First-principles data

Si(100)-(2×1), with one H on each dimer atom, reaction Si-H* + InMe2(dmp) → Si-InMe(dmp)* + CH4 (ligand exchange on a hydrogen-ended surface; dmp = 3-dimethylaminopropyl), 1.18 nm² cell; HSE06-D3(BJ)//r2SCAN+rVV10 with a ωB97M-V cluster correction (remark: not checked against measurements); E$_{act}$ (adsorbed reactants → TS): 1.58 eV; energy of the transition state with respect to the infinitely separated reactants: 0.95 eV; E$_{a}$,rev (from adsorbed products): 2.29 eV
galena (PbS) (space group Fm-3m), interstitial Cu; hybrid DFT (HSE06) (remark: a lower state may be missing; this method missed its lab check); most positive stable charge state: 1 e; lowest charge state that is stable: 0.00 e
Ti5Si3 (space group P63/mcm), La migration by the vacancy mechanism, on Ti's site, paired with a vacancy of Ti; PBEsol on r2SCAN geometries (remark: not checked against measurements; an upper bound; activation energies built on it missed their lab check); E$_{m}$ along [001]: 2.99 eV; upper bound on the migration barrier for three-dimensional diffusion: 4.54 eV; peak energy of the highest impurity–vacancy exchange step, measured from the most strongly bound impurity–vacancy pair: 0.70 eV
non-crystalline In-Ga oxide of metal composition In:Ga = 1:2, O atom (bonded to 3 Ga; 2.63 Å from the defect) at interstitial H (charge -1; as a hydroxyl; nearest metals Ga at 2.4 Å, Ga at 2.4 Å, Ga at 2.5 Å, In at 2.6 Å and Ga at 3.1 Å); LAK on r2SCAN geometries (remark: such values missed their lab check; a learned potential made the glass; metals trap two of the electrons, and in HSE06 such forms are almost never as stable as charge +1; includes a lasting rearrangement of the glass); ¹⁷O quadrupole coupling constant (C_Q): 5.22 MHz
perovskite KTaO3 with 2 Nb for Ta in 8 formula units, one quasi-random cell, stress-free, space group Cm; DFT (PBEsol) (remark: not checked against measurements); lowest zone-center optical phonon frequency of the 40-atom cell without LO-TO splitting: 58 cm^-1; frequency of the hardest optical Γ mode in the 40-atom cell with no LO-TO correction: 913 cm^-1
interstitial C near the interface of nitrided SiO$_{2}$ on 4H-SiC(11-20), 0.9 Å into the 4H-SiC from interface 2, bonded to 1 C + 2 Si at charge +2, bonded to 4 Si at charge -2, Fermi level at the VBM of 4H-SiC, against graphite; hybrid DFT (HSE06) (remark: one site in one model; its depth differs with its charge; not checked against measurements); defect formation energy in charge state +2: 4.00 eV
gaseous (CH2SiH2)2, name: 1,3-disilacyclobutane; binary-encounter-Bethe (BEB) theory on G0W0 levels//ωB97X-D3(BJ) (remark: not checked against measurements); total cross section for ionization by electron impact at 100 eV: 13.3 Å²; total cross section for ionization by electron impact at 200 eV: 9.98 Å²; total cross section for ionization by electron impact at 500 eV: 5.61 Å²; total cross section for ionization by electron impact at 1000 eV: 3.34 Å²
(0001)-oriented beta-Si$_{3}$N$_{4}$ with surface concentrations of 6.0 NH$_{2}$/nm2 and 6.0 NH/nm2, reaction N-GaEt2* + N2H4 → N-GaEt(NHNH2)* + C2H6 (co-reactant's ligand exchange; following N-H* + GaEt3 → N-GaEt2* + C2H6; the grafted Ga is bonded to one N and one NH2 of the surface), 1.50 nm² cell; HSE06-D3(BJ)//r2SCAN+rVV10 (remark: not checked against measurements); binding energy of the reactant to the surface (negative if bound): -0.57 eV; ΔE$_{rxn}$ (separated reactants → separated products): -0.53 eV; energy of the separated products relative to the separated reactants for the best site identified: -0.98 eV; reaction energy from isolated reactants to adsorbed products (before desorption): -0.82 eV; E$_{des}$ of the gas-phase product: 0.29 eV
Au segregant at the Σ3 (112)[1-10] STGB in bcc Mo, one solute atom per 0.73 nm²; DFT (r2SCAN) (remark: not checked against measurements); FS segregation energy with the solute staying at the site exposed by cleavage, substitutional site in bulk Mo as zero (negative = bound): -1.85 eV
polar orthorhombic (Pca21) ZrO2 with Si on 3.12% of the cation sites and Ce on 3.12% of the cation sites, stress-free, one quasi-random Zr30SiCeO64 cell; r2SCAN+rVV10 (remark: not checked against measurements; uncertain, as one strain is very soft); K$_{VRH}$: 166 GPa; Hill-averaged shear modulus: 85 GPa
freestanding Ga$_{2}$O$_{3}$ membrane with (010) faces and 10 cation layers, taken from the β polymorph (C2/m), indexed on a 12.2 × 3.0 × 5.8 Å cell, with 2 H2O taken up on each face per 69 Å² cell; r2SCAN+rVV10 (remark: not checked against measurements; sensitive to the arrangement of H); cation interlayer distance d_1,2, counted from the higher-vacuum-level face: 1.636 angstrom; cation interlayer distance d_2,3, counted from the higher-vacuum-level face: 1.471 angstrom; cation interlayer distance d_3,4, counted from the higher-vacuum-level face: 1.552 angstrom; cation interlayer distance d_4,5, counted from the higher-vacuum-level face: 1.508 angstrom; cation interlayer distance d_5,6, counted from the higher-vacuum-level face: 1.520 angstrom; cation interlayer distance d_6,7, counted from the higher-vacuum-level face: 1.534 angstrom
hydroxylated rutile SnO2(110), with 4.7 terminal OH and 4.7 bridging OH per nm², etch step *Sn + *OH + HCl(g) + H2O(g) → *Sn-Cl + H2O(g) + H2O(g) (HCl turning OH into H2O, with H2O as the proton's relay), 1.29 nm² cell; r2SCAN+rVV10 (remark: sensitive to the slab's thickness); length of the newly formed Sn–Cl bond in the product: 2.43 angstrom
H2O2 adsorbed on fluorinated bixbyite Y2O3(111), with 3.1 bridging F per nm², coverage 0.52 per nm², intact; ωB97M-V//r2SCAN+rVV10 (remark: not checked against measurements; at best metastable, as a reacted form is lower in r2SCAN+rVV10); electronic adsorption energy ΔE$_{ads}$, exothermic negative: -1.29 eV
product complex of the gas-phase ligand exchange Rh(hfac)(CO)2 + AlH(CH3)2 → RhH(CO)2 + Al(hfac)(CH3)2, singlet; hfac: hexafluoroacetylacetonate; ωB97X-D3(BJ); entropy relative to the separated reactants at 298 K and 1 bar: -189.2 J/(mol K); additional inter-reactant Rh–Al bond distance: 2.39 angstrom; Rh–Al Mayer BO (additional inter-reactant bond): 0.53; additional inter-reactant Rh–C bond distance: 2.13 angstrom; Rh–C Mayer BO (additional inter-reactant bond): 0.68; net Hirshfeld charge on the first reactant moiety: 0.00 e
Ti (space group P6$_{3}$/mmc, hexagonal), ruthenium hopping between interstitial positions; RPBE on r2SCAN geometries (remark: the same calculation in r2SCAN missed its lab check); highest transition-state energy, with the substitutional dopant as the zero of energy: 1.66 eV
non-crystalline In-Ga oxide of metal composition In:Ga = 1:1, O atom (neighbours Ga at 1.87 Å (which has 4 O), Ga at 1.92 Å (5 O), Ga at 2.01 Å (5 O)), defect-free, quenched sample 7, 1 eV broadening, energy scale calibrated to ZnO's measured peak; r2SCAN with half a core hole (remark: not checked against measurements; a learned potential made the glass); X-ray absorption cross-section σ at O K-edge peak 1 of 3: 1.22 Mb; maximum cross-section σ$_{max}$ of O K-edge absorption peak 2 of 3: 1.04 Mb; O K-edge XANES peak cross-section (peak 3 of 3): 1.03 Mb
zinc-blende InP (space group F-43m), Pt on In's site, charge +1, spin 1, about Cs symmetry, nucleus: In with 4 P at 2.55 to 2.61 Å, 4.17 Å from the atom with the most spin; PBEsol on HSE06 geometries (remark: the ground state is unsure; the isotropic part lacks core polarization); ¹¹⁵In isotropic hyperfine constant: 71.9 MHz; anisotropic ¹¹⁵In hyperfine interaction constant b (A∥ = a + 2b): 5.99 MHz
SiO$_{2}$(101) (α-cristobalite, 4.9 single silanols/nm²), band of the O-H stretch of weakly hydrogen-bonded OH bonded to Si (the lower in wavenumber of 2 such; one mode per cell) at the reacting site before the step O-H* + BCl3 → O-BCl2* + HCl, 1.6 nm² cell; DFT (PBEsol) (remark: not checked against measurements); I$_{IR}$ per cell (E ⊥ surface): 15 km/mol
α-In$_{2}$Se$_{3}$-type monolayer Al$_{2}$S$_{2}$Se (S-Al-S-Al-Se, bottom to top), the polar form is the one with its fourfold metal below, in a form that is polar, but stacked as AbBaC, on its own relaxed lattice; r2SCAN+rVV10 (remark: not checked against measurements); total-energy difference E − E(polar): 4.46 meV per 5-atom cell
C substituting for O, with H added, near the a-Al$_{2}$O$_{3}$/a-InGaZnO$_{4}$ interface, 1.2 Å into the amorphous InGaZnO4 from interface 1; DFT (r2SCAN) (remark: one site in one model; a metastable level in HSE06; the glass itself may hold the carrier; includes a wider rearrangement of the stack; the same calculation in HSE06 missed its lab check); +4/+3 trap level above the valence band edge of amorphous InGaZnO$_{4}$: 1.07 eV
adsorbed NbCl$_{5}$ on clean CoSi$_{2}$(111) with a Si–Co–Si triple layer as the outermost layer, coverage 0.91 per nm², intact; r2SCAN+rVV10 (remark: partly dissociated, with a bond stretched by over 18%; at best metastable, as a reacted form is lower in r2SCAN+rVV10); net Bader charge of the adsorbate: -1.56 e; work function change upon adsorption: 0.20 eV; absolute value of the Hirshfeld magnetic moment on the adsorbate: 0.73 μB
step Ru(chd)(CO)$_{3}$* → Ru(cyclo[CH$_{2}$CHCHCHCHCH])(CO)$_{3}$* + H* on an Ru(10-15) slab carrying 5.9 preadsorbed CO per nm², 1.69 nm² cell, chd: 1,3-cyclohexadiene; rev-vdW-DF2 (remark: this method puts whole depositions too far uphill; an adsorbate's ring lies on the surface, and has nearly left its metal; an adsorbed state may be short-lived); ΔE$_{r}$ (each adsorbed species calculated separately): -0.89 eV
substitutional N on the O site near the interface of SiO$_{2}$ on the polar faces of Al$_{0.25}$Ga$_{0.75}$N, 1.2 Å into the amorphous SiO2 from interface 2, the N face, (000-1), of Al0.25Ga0.75N against SiO2, at a site bonded to 2 Si; DFT (r2SCAN) (remark: one site in one model; includes a wider rearrangement of the stack; not converged with the cell's size; the same calculation in HSE06 missed its lab check); E(+2/+1) − E$_{V}$, with E$_{V}$ of Al$_{0.25}$Ga$_{0.75}$N: 0.10 eV; E(+1/-1) − E$_{V}$, with E$_{V}$ of Al$_{0.25}$Ga$_{0.75}$N: 1.71 eV
amorphous In-Zn oxide (In:Zn = 2:1), In atom (neighbours O at 2.05, 2.09, 2.10, 2.14 and 2.40 Å; nearest metal Zn at 2.95 Å; 3.5 Å from the defect) at interstitial H (charge +1; as a hydroxyl; nearest metals Zn at 2.4 Å, In at 2.6 Å, In at 2.8 Å, In at 2.8 Å and In at 3.4 Å); LAK on r2SCAN geometries (remark: such values missed their lab check, which had only other elements; a learned potential made the glass; includes a lasting rearrangement of the glass); ¹¹⁵In NMR quadrupolar coupling parameter C_Q: -249 MHz; asymmetry parameter of the nuclear quadrupole interaction: 0.61
bare monoclinic HfO2(-111), etch step *HfBr + HBr(g) → *HfBr-Br + H (on 1 O), where Br is shared with Hf (HBr splitting its H-Br bond; once the site has reacted with 1 HBr), 1.31 nm² cell; r2SCAN+rVV10 (remark: the saddle may be that of another motion); zero-point correction to the activation barrier (from an intermediate): 0.00 eV; zero-point energy correction to the transition-state energy, relative to the separated reactants: 0.02 eV
a shorted capacitor of wurtzite Al0.67Sc0.33N (0001) between Mo(110) electrodes, 8 cation planes thick, ordered alloy with zigzag chains of the rarer cation, bcc Mo strained to fit the film, abrupt single-domain model, with 1/3 N added for each outermost cation at its top interface, polarized away from the top interface; PBEsol on r2SCAN+rVV10 geometries (remark: not checked against measurements; an electrode reconstructed); out-of-plane electric field in the film (negative when opposite to the polarization): 1.3 MV/cm
non-crystalline In-Zn oxide of metal composition In:Zn = 1:5, O atom (neighbours Zn at 1.97 Å (which has 4 O), Zn at 2.05 Å (4 O), Zn at 2.07 Å (4 O), In at 2.18 Å (3 O); 2.74 Å from the defect) at an O vacancy with one H 2.7 Å away (charge 0; as H on metal; the missing O was bonded to 1 In and 2 Zn; the metals nearest to the vacant site are In at 1.7 Å, Zn at 2.2 Å, Zn at 2.5 Å, Zn at 2.6 Å and Zn at 3.1 Å); HSE06 on r2SCAN geometries (remark: a learned potential made the glass; this form is never the stable one in HSE06); site-projected s spin magnetisation (PAW sphere): 0.004 electrons; p-orbital spin population in the atom's PAW sphere: 0.075 electrons
V_O–F complex near the interface of Al$_{2}$O$_{3}$ with As-terminated GaAs(001), 1.8 Å into the amorphous Al2O3 from interface 1, the upper As-terminated (001) face of GaAs against Al2O3; DFT (r2SCAN) (remark: one site in one model; the glass itself may hold the carrier; includes a wider rearrangement of the stack; its depth differs with its charge; the same calculation in HSE06 missed its lab check); E(+1/-1) − E$_{V}$, with E$_{V}$ of GaAs: 0.35 eV
individual Co adatom on Ag(111) at +3% (tensile) in-plane biaxial strain; DFT (PBEsol) (remark: the same calculation in r2SCAN+rVV10 missed its lab check on metal adatoms); adatom adsorption energy E$_{ads}$ (gas-phase atom as zero, negative if bound): -2.764 eV
gaseous Ga(acac)2, name: bis(acetylacetonato)gallium; G0W0@ωB97X-D3(BJ)//ωB97X-D3(BJ) (remark: not checked against measurements); E$_{B}$ of occupied level 37 (numbered from the HOMO, degenerate levels grouped): 21.7 eV; E$_{B}$ of occupied level 38 (numbered from the HOMO, degenerate levels grouped): 23.0 eV; E$_{B}$ of occupied level 39 (numbered from the HOMO, degenerate levels grouped): 23.5 eV; E$_{B}$ of occupied level 40 (numbered from the HOMO, degenerate levels grouped): 23.7 eV; E$_{B}$ of occupied level 41 (numbered from the HOMO, degenerate levels grouped): 23.9 eV; E$_{B}$ of occupied level 42 (numbered from the HOMO, degenerate levels grouped): 24.7 eV
Cu (space group Fm-3m, cubic), ordered Mg-for-Cu substitution (1 per 16 Cu sites), neutral Cu15Mg cell of symmetry Im-3m; DFT (r2SCAN) (remark: good to about 1 Å³); volume difference from the pure host crystal per magnesium atom: 5.5 Å^3
extra Sr atom in organosilicate glass (SiCOH) with one methyl group to three Si, charge +1, Fermi level at mid-gap, mean over cells' lowest sites; HSE06 on r2SCAN geometries (remark: not checked against measurements; the glass is a bond-switching model); incorporation energy relative to an isolated Sr atom: -2.15 eV